Computed values

At the r²SCAN+D3(BJ) level, a neutral S vacancy (site 3 of 6) in HfSn4S6Se4 in P3m1 (45-atom cell) shows an average displacement of first-nearest-neighbor atoms away from the defect site of 0.088 Å and a largest displacement of a host atom of 0.592 Å.
According to r2SCAN, a neutral Ge vacancy (site 2 of 2) in GeSi3 in P31m (72-atom cell) has an average displacement of first-nearest-neighbor atoms away from the defect site of -0.150 Å and a largest displacement of a host atom of 0.159 Å.
At the r2SCAN level, a neutral iridium vacancy (next to 4 Co and 8 Ir) in Ir3Co in No. 47 (32-atom supercell) shows an average displacement of first-nearest-neighbor atoms away from the defect site of -0.034 Å and a largest displacement of a host atom of 0.060 Å.
According to r2SCAN, a neutral lanthanum vacancy in LaPtAs in No. 194 (24-atom supercell) has an average displacement of first-nearest-neighbor atoms away from the defect site of -0.022 Å and a largest displacement of a host atom of 0.073 Å.
At the r2SCAN level, neutral antisite calcium on the hafnium sublattice in CaHfCu4Al2 in No. 187 (32-atom supercell) shows an average displacement of first-nearest-neighbor atoms away from the defect site of 0.068 Å and a largest displacement of a host atom of 0.129 Å.
At the r2SCAN level, a neutral In-on-Zn antisite in SrRhZnIn in R3m (32-atom cell) shows an average displacement of first-nearest-neighbor atoms away from the defect site of 0.045 Å and a largest displacement of a host atom of 0.158 Å.
At the r2SCAN level, a neutral tin vacancy (site 2 of 4) in Sn4GeSi9 in No. 8 (42-atom supercell) shows an average displacement of first-nearest-neighbor atoms away from the defect site of -0.475 Å and a largest displacement of a host atom of 0.561 Å.
At the r2SCAN level, a neutral lanthanum vacancy in LaY2AlC in No. 123 (40-atom supercell) shows an average displacement of first-nearest-neighbor atoms away from the defect site of 0.057 Å and a largest displacement of a host atom of 0.323 Å.
At the PBEsol level, a neutral cerium vacancy in CeAl2Ge2 in No. 164 (30-atom supercell) (remark: doubtful) shows an average displacement of first-nearest-neighbor atoms away from the defect site of -0.091 Å and a largest displacement of a host atom of 0.097 Å.
At the r2SCAN level, a neutral antimony vacancy (site 2 of 3) in Al4AsSb3 in No. 121 (32-atom supercell) shows an average displacement of first-nearest-neighbor atoms away from the defect site of -0.301 Å and a largest displacement of a host atom of 0.429 Å.
According to r2SCAN, a neutral Ir vacancy in Hf2Cr3Ir in P63/mmc (36-atom cell) has an average displacement of first-nearest-neighbor atoms away from the defect site of -0.024 Å and a largest displacement of a host atom of 0.072 Å.
According to r2SCAN, neutral antisite palladium on the lanthanum sublattice in La2Pd3InSi4 in No. 115 (30-atom supercell) has an average displacement of first-nearest-neighbor atoms away from the defect site of -0.006 Å and a largest displacement of a host atom of 0.176 Å.
According to r2SCAN, neutral antisite lead on the tellurium sublattice in rock-salt PbTe in No. 225 (32-atom supercell) has an average displacement of first-nearest-neighbor atoms away from the defect site of 0.009 Å and a largest displacement of a host atom of 0.010 Å.
According to r2SCAN, a neutral copper vacancy (site 5 of 5) in Cu14ZnIn in No. 123 (32-atom supercell) has an average displacement of first-nearest-neighbor atoms away from the defect site of -0.019 Å and a largest displacement of a host atom of 0.183 Å.
At the r²SCAN+D3(BJ) level, a neutral sulfur vacancy (site 1 of 7) in Mo2Re2S7Se in No. 6 (24-atom supercell) shows an average displacement of first-nearest-neighbor atoms away from the defect site of -0.043 Å and a largest displacement of a host atom of 0.160 Å.
At the r2SCAN level, a neutral germanium vacancy in Sr4GeSeI2 in No. 10 (32-atom supercell) shows an average displacement of first-nearest-neighbor atoms away from the defect site of 0.086 Å and a largest displacement of a host atom of 0.095 Å.
According to PBEsol, a neutral barium vacancy (next to 4 Ba and 4 Ca) in Ba3Ca in No. 225 (32-atom supercell) has an average displacement of first-nearest-neighbor atoms away from the defect site of -0.485 Å and a largest displacement of a host atom of 1.098 Å.
At the r2SCAN level, a neutral boron vacancy in TaMnB4 in No. 191 (48-atom supercell) shows an average displacement of first-nearest-neighbor atoms away from the defect site of -0.011 Å and a largest displacement of a host atom of 0.084 Å.
At the r2SCAN level, neutral antisite gallium on the antimony sublattice (site 3 of 4) in InGa6P3Sb4 in No. 8 (42-atom supercell) shows an average displacement of first-nearest-neighbor atoms away from the defect site of -0.164 Å and a largest displacement of a host atom of 0.180 Å.
At the r2SCAN level, a neutral copper vacancy (10-fold site) in Co3Cu3Al8 in No. 2 (28-atom supercell) shows an average displacement of first-nearest-neighbor atoms away from the defect site of -0.028 Å and a largest displacement of a host atom of 0.076 Å.
At the r2SCAN level, a neutral arsenic vacancy (next to 2 Al and 2 Ga) in Ga5AlN4As2 in No. 8 (36-atom supercell) shows an average displacement of first-nearest-neighbor atoms away from the defect site of -0.316 Å and a largest displacement of a host atom of 0.648 Å.
According to r2SCAN, a neutral Ga-on-Zn antisite in Sc3ZnGa2 in P4/mmm (24-atom cell) has an average displacement of first-nearest-neighbor atoms away from the defect site of 0.005 Å and a largest displacement of a host atom of 0.030 Å.
According to r2SCAN, a neutral silicon vacancy (5-fold site) in BaPtSi3 in No. 107 (25-atom supercell) has an average displacement of first-nearest-neighbor atoms away from the defect site of 0.370 Å and a largest displacement of a host atom of 0.391 Å.
According to r2SCAN, a neutral Rh-on-Si antisite in MgRh2Si in P4/mmm (32-atom cell) has an average displacement of first-nearest-neighbor atoms away from the defect site of 0.091 Å and a largest displacement of a host atom of 0.096 Å.